First-principles data

r²SCAN+rVV10 gives Nb₃TeCl₇ (P3̄m1) an electrons per atom (filled shells, Cl 3p) of 5.3 and a band centre from the valence band top (filled shells, Cl 3p) of -4.36 eV. r²SCAN+U gives GdNiB₅O₁₀ (P2₁/c) an electrons per atom (filled shells, B 2p) of 1.1, a band centre from the valence band top (filled shells, B 2p) of -5.40 eV, an electrons per atom (filled shells, O 2p) of 4.9 and a band centre from the valence band top (filled shells, O 2p) of -3.25 eV. r²SCAN+U predicts that Ba₃Fe₂MoO₉ (P3̄m1) has an electrons per atom (filled shells, Ba 5p) of 5.9, a band centre from the valence band top (filled shells, Ba 5p) of -10.24 eV, an electrons per atom (filled shells, Fe 3d) of 5.7, a band centre from the valence band top (filled shells, Fe 3d) of -5.13 eV, an electrons per atom (filled shells, Mo 4d) of 3.4 and a band centre from the valence band top (filled shells, Mo 4d) of -4.13 eV. r2SCAN predicts that ScZr (Cmcm) has an electrons per atom (filled shells, Sc 3d) of 1.7, a band centre from the Fermi level (filled shells, Sc 3d) of -0.99 eV, an electrons per atom (filled shells, Zr 4d) of 3.3 and a band centre from the Fermi level (filled shells, Zr 4d) of -1.19 eV. r2SCAN predicts that Ta₂RuPt (I4/mmm) has an electrons per atom (filled shells, Ta 5d) of 3.9, a band centre from the Fermi level (filled shells, Ta 5d) of -2.70 eV, an electrons per atom (filled shells, Ru 4d) of 7.3, a band centre from the Fermi level (filled shells, Ru 4d) of -2.61 eV, an electrons per atom (filled shells, Pt 5d) of 8.8 and a band centre from the Fermi level (filled shells, Pt 5d) of -4.31 eV. r2SCAN predicts that CaAg₂V₄O₁₂ (P4/nbm) has an electrons per atom (filled shells, Ag 4d) of 9.8, a band centre from the valence band top (filled shells, Ag 4d) of -1.48 eV, an electrons per atom (filled shells, V 3d) of 2.9, a band centre from the valence band top (filled shells, V 3d) of -4.28 eV, an electrons per atom (filled shells, O 2p) of 4.8 and a band centre from the valence band top (filled shells, O 2p) of -3.44 eV. r²SCAN+rVV10 gives TaP2Se6 (R3) an electrons per atom (filled shells, Ta 5d) of 3.7, a band centre from the Fermi level (filled shells, Ta 5d) of -3.62 eV, an electrons per atom (filled shells, P 3p) of 3.0, an electrons per atom (filled shells, Se 4p) of 4.3 and a band centre from the Fermi level (filled shells, Se 4p) of -3.54 eV. r²SCAN+rVV10 gives Sr₃AlP₃ (Cmce) an electrons per atom (filled shells, Al 3p) of 2.0, an electrons per atom (filled shells, P 3p) of 4.6 and a band centre from the valence band top (filled shells, P 3p) of -1.37 eV. r2SCAN predicts that La3Cu2Al7 (R-3m) has an electrons per atom (filled shells, La 5d) of 2.4, a band centre from the Fermi level (filled shells, La 5d) of -2.07 eV, an electrons per atom (filled shells, La 4f) of 0.2, a band centre from the Fermi level (filled shells, La 4f) of -1.44 eV, an electrons per atom (filled shells, Cu 3d) of 9.7 and a band centre from the Fermi level (filled shells, Cu 3d) of -3.58 eV. r²SCAN+U gives Rb2WCl2F4 (C2/m) an electrons per atom (filled shells, F 2p) of 5.6 and a band centre from the valence band top (filled shells, F 2p) of -4.64 eV. r²SCAN+rVV10 gives LaYGeS (R3m) an electrons per atom (filled shells, La 5d) of 2.0, an electrons per atom (filled shells, La 4f) of 0.2, a band centre from the Fermi level (filled shells, La 4f) of -1.60 eV, an electrons per atom (filled shells, Y 4d) of 1.9, an electrons per atom (filled shells, Ge 4s) of 1.4 and a band centre from the Fermi level (filled shells, Ge 4s) of -7.47 eV. r2SCAN predicts that Sr₃CaN₂Cl₂ (Cm) has an electrons per atom (filled shells, N 2p) of 4.9, a band centre from the valence band top (filled shells, N 2p) of -0.37 eV, an electrons per atom (filled shells, Cl 3p) of 5.8 and a band centre from the valence band top (filled shells, Cl 3p) of -4.82 eV. r2SCAN predicts that Ta₃NbW₂ (P4/mmm) has an electrons per atom (filled shells, Ta 5d) of 4.0, a band centre from the Fermi level (filled shells, Ta 5d) of -1.98 eV, an electrons per atom (filled shells, Nb 4d) of 4.3, a band centre from the Fermi level (filled shells, Nb 4d) of -1.71 eV, an electrons per atom (filled shells, W 5d) of 5.0 and a band centre from the Fermi level (filled shells, W 5d) of -2.03 eV. r²SCAN+rVV10 gives Rb₂HgPdI₆ (I4/mmm) an electrons per atom (filled shells, Rb 4p) of 6.0, a band centre from the valence band top (filled shells, Rb 4p) of -10.67 eV, an electrons per atom (filled shells, Hg 5d) of 9.9, a band centre from the valence band top (filled shells, Hg 5d) of -6.73 eV, an electrons per atom (filled shells, Pd 4d) of 9.1 and a band centre from the valence band top (filled shells, Pd 4d) of -2.24 eV. r2SCAN predicts that CsZn₂In₂F₇ (R32) has an electrons per atom (filled shells, In 5p) of 0.7, a band centre from the valence band top (filled shells, In 5p) of -3.47 eV, an electrons per atom (filled shells, F 2p) of 5.7 and a band centre from the valence band top (filled shells, F 2p) of -5.32 eV. r2SCAN gives Cs₂UO₂(P₂O₇) (Pmmn) an electrons per atom (filled shells, Cs 5p) of 6.0, a band centre from the valence band top (filled shells, Cs 5p) of -5.74 eV, an electrons per atom (filled shells, U 6d) of 1.7, a band centre from the valence band top (filled shells, U 6d) of -3.45 eV, an electrons per atom (filled shells, U 5f) of 2.6 and a band centre from the valence band top (filled shells, U 5f) of -1.72 eV.